According to r2SCAN meta-GGA, the bcc Mo(110) / 4 atomic planes of CsCl-type NiAl(110) / bcc Mo(110) junction (listed from the bottom up, matched at 6:4:6 surface cells, strained by up to 3.1%, each crystal's close-packed rows turned from the last one's by 16° then 16°) (remark: an idealized interface) has an interlayer spacing between the NiAl and the upper Mo of 2.30 Å, a nearest-neighbour Al–Mo spacing (minimum) between the NiAl and the overlying Mo of 2.69 Å and a nearest-neighbour Ni–Mo spacing (minimum) between the NiAl and the overlying Mo of 2.59 Å.